Formula  Space group  System  Method  Remark  Result
4H-SiC  P63mc  P on Si's site next to a vacancy of Si, 4H polytype, charge -3, on the Si site with 4 C at 1.88 to 1.89 Å and the Si site with 4 C at 1.89 to 1.90 Å, atom: P with 4 C at 1.69 to 1.85 Å, part of the defect  PBEsol ΔSCF on r2SCAN geometries  such values missed their lab check, which had only other elements  P 2p core-level shift with respect to P_Si in the +1 charge state -1.95 eV
In1 P1  -  V_In–V_P, charge -2, atom: P with 3 In at 2.52 to 2.53 Å, 2.2 Å from the defect  r2SCAN ΔSCF  such values missed their lab check, which had only other elements; one k-point can split like atoms by about 0.3 eV  change in phosphorus 2p binding energy from its perfect-crystal value -1.08 eV; initial-state term of ΔEB(P 2p) (defective minus perfect crystal) -1.06 eV; final-state relaxation contribution to the P 2p BE shift from the perfect-lattice value -0.02 eV
β-Si3N4  -  P_Si–H_i, charge -2, atom: P with 2 N at 1.79 to 1.81 Å and 1 Si at 2.23 Å, part of the defect  PBEsol ΔSCF on r2SCAN geometries  such values missed their lab check, which had only other elements  P 2p core-level shift with respect to P_Si in the +1 charge state -6.06 eV
diamond-cubic Ge  Fd-3m  P on Ge's site next to Si on Ge's site, at the measured lattice, charge +1, atom: P with 1 Si at 2.35 Å and 3 Ge at 2.43 Å, part of the defect  PBEsol ΔSCF on r2SCAN geometries  such values missed their lab check, which had only other elements; one k-point can split like atoms by about 0.3 eV; less sure, as charge may have moved towards the hole  P 2p core-level shift with respect to P_Ge in the +1 charge state 0.04 eV